DFT results

r²SCAN+U predicts that a (10-12)-oriented surface of cobalt titanium tungsten oxide CoTiWO6 in P-31c, #163 (top layer 2 O, then 2 O and TiW) has a height of occupied surface states above the valence-band maximum (VBM) of 0.23 eV and a mean tensile surface stress (τ_11 + τ_22)/2 of 0.6 N/m. r²SCAN+U predicts that a (110)-oriented surface of iron tantalum oxide FeTa2O6 in P4_2/mnm, #136 (top layer 2 O, then O) has a height of occupied surface states above the valence-band maximum (VBM) of 0.85 eV and a mean tensile surface stress (τ_11 + τ_22)/2 of 0.3 N/m. DFT-r2SCAN gives a (10-10)-oriented surface of Y10Ge3Sb3 in P-62m, #189 (top layer GeSb, then 2 Y) a surface energy of 1.08 J/m². DFT-HSE06 gives a complex of an Y dopant on a Ca site and a Ca-site vacancy (Y_Ca–V_Ca) in calcium fluoride CaF2 in Fm-3m, #225 (remark: the host may rearrange around Y_Ca–v_Ca(+1)) an E(+/0) - E_VBM of 1.27 eV and an E_CBM - E(+/0) of 8.18 eV. DFT-r2SCAN predicts that a (101)-oriented surface of barium zirconium titanium oxide Ba4Zr3TiO12 in P4/mmm, #123 (top layer O (out of ZrO2), then Ba (out of BaO), O (out of TiO2), Ba (out of BaO) and ZrO2, from the bulk band edges) has an ionization potential of 4.46 eV. DFT-r2SCAN gives a (210)-oriented surface of orthorhombic MnNiGe (top layer Ge, then Mn) a surface energy of 1.34 J/m². r²SCAN+rVV10 predicts that PbSb2Po4 in R-3m has an E_exf of 26.2 meV/Å^2, an energy cost per atom of exfoliating a layer of 65 meV atom⁻¹ and an ionization potential (IP) of the isolated layer of 4.72 eV. DFT-r2SCAN gives a self-trapped hole polaron in Zn4B6O13 in I-43m, #217 an E_trap of 0.63 eV, a height of the level above the top of the valence band of 1.78 eV, an energy cost of the lattice distortion of 1.15 eV and a hopping activation energy E_a of 0.14 eV. r²SCAN+rVV10 predicts that a (10-10)-oriented surface of barium magnesium antimonide BaMg2Sb2 in P-3m1, #164 (top layer a half layer of Ba, then MgSb) has a surface relaxation Δz of the outer Ba atoms (relative to the slab center, outward positive) of -0.15 Å. r²SCAN+U gives a randomly mixed alloy of BaMo0.7Sn0.3(PO4)2 in P-1, #2 an average sphere-integrated spin moment magnitude per Mo atom of 1.11 μ_B. PBE0 predicts that Al on Zr's site next to Ta on Zr's site in monoclinic ZrO2 in P21/c has an E(+/0) - E_VBM of 1.07 eV and an E(0/−) - E_VBM of 5.20 eV. r²SCAN+rVV10 with HSE06 band edges gives a Cd-site vacancy (V_Cd) in CdIn4As4S in R3m, #160 (under the most favorable growth conditions for the defect) a defect formation energy at mid-gap of 1.98 eV.